Calculated properties

formula	space group	method	shear modulus [GPa]	Young's modulus [GPa]
MgZr5Ru6	Immm, No. 71	r2SCAN meta-GGA	87	227